First-principles data

Task: estimate the HSE06 result for the nitrogen-on-oxygen substitutional defect in InGaZnO₄ (amorphous, low density, 5.24 g/cm³) (at an O site with original bond lengths of 1.86 and 1.89 Å (Zn–O) and 2.05 Å (In–O), EF at the CBM, relative to ½N₂ and ½O₂) (remark: a learned potential made the glass; not checked against measurements, and a related check on crystals missed; one site in one model).
Answer: formation energy in charge state +1 5.72 eV and formation energy in charge state -1 3.72 eV

Q: What does one-shot HSE06 on r2SCAN+rVV10 orbitals and geometries give for an unsupported 6-cation-layer HfO₂ (100) slab cleaved from the centrosymmetric orthorhombic Pbcn phase (planes indexed using lattice constants 4.9, 5.7, 5.2 Å, after adsorption of 1 HF on each face of the 30 Å² cell) (remark: not checked against measurements; sensitive to the arrangement of H)?
A: The ΔIP vs. bare film (bulk VBM reference, mean of both surfaces) is 0.24 eV.

Task: estimate the RPBE//rev-vdW-DF2 result for the reaction Ru(MeCp)* → Ru* + (MeCp)* on Ru(0001) (remark: this method puts whole depositions too far uphill).
Answer: ΔrE for separately adsorbed species 0.73 eV

Task: estimate the transition-state theory on optB88-vdW//r2SCAN+rVV10 result for the reaction Ru(C5H5)* + H2 → RuH* + CpH on methylated amorphous SiO2 (a model of SiOCH), with 2.8 Si-CH3 and 1.4 OH per nm², carrying the product of O-H* + RuCp2 → O-Ru(C5H5)* + CpH (1.45 nm² cell, gas at 10 Pa) (remark: not checked against measurements; one patch of a glass that a learned potential made; the slab may have a lower form; with estimated vibrations).
Answer: Arrhenius activation energy for desorption of the gaseous product at 250 °C 3.13 eV and common logarithm of k_des in s⁻¹ for the volatile product at 250 °C -11.6